First-principles data

KMnCl2 [P4/mmm] / r2SCAN+U / ε_misfit for the best simple lattice match to Ni(001) without symmetry breaking: 1.0 %
NaFeO2 (sodium ferrite) [P41212] / r2SCAN+U / ε_misfit for the best simple lattice match to Ni(001) without symmetry breaking: 11.6 %